Calculated properties

| compound | symmetry | functional | remark | computed band gap [eV] |
|---|---|---|---|---|
| ScMnCl₆ | C2 | r²SCAN+U+rVV10 | - | 0.40 |
| C₈H₁₇N₅O₅Zn | C2 | HSE06 hybrid DFT | - | 6.06 |
| MnNi₂Te₃ | C2/m | HSE06 hybrid DFT | - | 0.00 |
| C₁₂H₈Cl₂N₂O₄S | P1̄ | HSE06 hybrid DFT | - | 3.18 |
| TiMnLaSrO₆ | Pc | r²SCAN+U | - | 0.67 |
| CrRbP₂SeS₆ | C2 | HSE06 hybrid DFT | - | 3.07 |
| Cr₂Mn₆Ca₇SrO₂₃ | P1 | HSE06 hybrid DFT | - | 1.66 |
| Fe₂ScCP | Cmcm | HSE06 hybrid DFT | - | 0.00 |
| Pd₉LaSr₂ | P6₃/mmc | r2SCAN meta-GGA | - | 0.00 |
| PuPdSr₂O₆ | R3̄ | HSE06 hybrid DFT | - | 2.04 |
| C₁₂H₁₅F₃N₄O₂Sn | P1̄ | HSE06 hybrid DFT | - | 5.29 |
| PmCeLi₂Se₄ | P2/m | HSE06 hybrid DFT | 4f levels left out | 2.32 |
| Au₂CaSrP₂ | P3̄m1 | HSE06 hybrid DFT | - | 0.00 |
| PO₂F | P2₁2₁2₁ | r²SCAN+rVV10 | - | 6.43 |
| Pu₃MgK₄O₁₂ | Im3̄m | r2SCAN meta-GGA | - | 0.38 |
| BaAg2GeSe2S2 | C2 | HSE06 hybrid DFT | - | 1.28 |